C6H3F3 (space group C2/c) (under 1.5 GPa pressure) was studied in rVV10, where its lowest optical phonon frequency at Γ (imaginary shown as negative) equals 42.06 cm^-1. C22H12N2O2S (space group P-1) (under 2 GPa pressure) was studied in PET-OMat-S+D3(BJ) (machine-learned potential), where its lowest optical phonon frequency at Γ (imaginary shown as negative) equals 44.22 cm^-1. Within PET-OMAD-S+D3(BJ) (machine-learned potential), InBr (space group Cmcm) (biaxially strained by -1.5% in the (010) plane) is found to have a lowest optical phonon frequency at Γ (imaginary shown as negative) of 21.10 cm^-1. Within MACE-MPA-0 (machine-learned potential), Mn2NiMoO6 (space group R3) is found to have a lowest optical phonon frequency at Γ (imaginary shown as negative) of -131.7 cm^-1. W2Mo3Ni (space group Cm) was studied in MACE-MPA-0 (machine-learned potential), where its lowest optical phonon frequency at Γ (imaginary shown as negative) equals -70.22 cm^-1. Cd2Zn5S7 (space group R3m) was studied in Stillinger-Weber (force field), where its lowest optical phonon frequency at Γ (imaginary shown as negative) equals 33.48 cm^-1. Within PET-MAD-S 1.6 (machine-learned potential), BaYBi (space group I4/mmm) is found to have a lowest optical phonon frequency at Γ (imaginary shown as negative) of 45.84 cm^-1. C10H8BI2N2 (space group P-1) was studied in rVV10, where its lowest optical phonon frequency at Γ (imaginary shown as negative) equals 29.07 cm^-1. CoPd4Ni2Fe (space group P4mm) was studied in EAM (force field), where its lowest optical phonon frequency at Γ (imaginary shown as negative) equals 62.07 cm^-1. Within r2SCAN+D3(BJ), C10H10Cl2CdN6O2 (space group P-1) (under 1 GPa pressure) is found to have a lowest optical phonon frequency at Γ (imaginary shown as negative) of 28.02 cm^-1. Within GGA-PBEsol, B2 AgSc ((001) in-plane biaxial strain of +1%, no out-of-plane cell relaxation) is found to have a lowest optical phonon frequency at Γ (imaginary shown as negative) of 172.4 cm^-1. Within EAM (force field), Fe2PtNi9 (space group Cmmm) is found to have a lowest optical phonon frequency at Γ (imaginary shown as negative) of 69.10 cm^-1.